First-principles data

the gas-phase protolysis Rh(C2H4)2(acac) + N2H4 → Rh(NH2NH)(C2H4)2 + Hacac (Hacac: acetylacetone (enol), acac: acetylacetonate) was studied in transition-state theory with Eckart tunneling on ωB97M-V//ωB97X-D3(BJ) (remark: this method missed its lab check on rates; a lower saddle may exist; another path may be far faster), where its common logarithm of the limiting high-pressure reaction probability per collision at 100 °C equals -17.8, its common logarithm of the limiting high-pressure reaction probability per collision at 200 °C equals -15.1, its common logarithm of the limiting high-pressure reaction probability per collision at 300 °C equals -13.3 and its common logarithm of the limiting high-pressure reaction probability per collision at 400 °C equals -12.1. Within transition-state theory with Eckart tunneling on ωB97M-V//ωB97X-D3(BJ), the gas-phase oxidative addition Rh(Me-amd)(CO)2 + Si2H6 → Rh(Me-amd)(SiH3)2(CO)2 (Me-amd: N,N'-dimethylacetamidinate) (remark: this method missed its lab check on rates; may be far slower at low pressure) is found to have a common logarithm of the limiting high-pressure reaction probability per collision at 100 °C of -11.8, a common logarithm of the limiting high-pressure reaction probability per collision at 200 °C of -10.5, a common logarithm of the limiting high-pressure reaction probability per collision at 300 °C of -9.7 and a common logarithm of the limiting high-pressure reaction probability per collision at 400 °C of -9.0. the oxidative addition reaction Rh(CH₂CHCH₂)(CO) + SiH₂Cl₂ → Rh(CH₂CHCH₂)(SiH₂Cl)Cl(CO) in the gas phase was studied in transition-state theory with Eckart tunneling on ωB97M-V//ωB97X-D3(BJ) (remark: this method missed its lab check on rates; part of the path wasn't followed, so the barrier may be higher; a lower saddle may exist; overstated, as the saddle lies below the reactants; may be far slower at low pressure), where its common logarithm of the limiting high-pressure reaction probability per collision at 100 °C equals 0.0, its common logarithm of the limiting high-pressure reaction probability per collision at 200 °C equals -0.3, its common logarithm of the limiting high-pressure reaction probability per collision at 300 °C equals -1.0 and its common logarithm of the limiting high-pressure reaction probability per collision at 400 °C equals -1.7. Within transition-state theory with Eckart tunneling on ωB97M-V//ωB97X-D3(BJ), the gas-phase reaction of Rh(hfac)(CO)₂ with HCOOH giving Rh(HCOO)(CO)₂ and hexafluoroacetylacetone (enol form) (Hhfac: hexafluoroacetylacetone (enol), hfac: hexafluoroacetylacetonate) (remark: this method missed its lab check on rates; part of the path wasn't followed, so the barrier may be higher) is found to have a common logarithm of the limiting high-pressure reaction probability per collision at 100 °C of -7.3, a common logarithm of the limiting high-pressure reaction probability per collision at 200 °C of -6.7, a common logarithm of the limiting high-pressure reaction probability per collision at 300 °C of -6.4 and a common logarithm of the limiting high-pressure reaction probability per collision at 400 °C of -6.1.